Y2Zr2O7 (space group Fd-3m) / r²SCAN+D3(BJ) / calculated band gap: 3.39 eV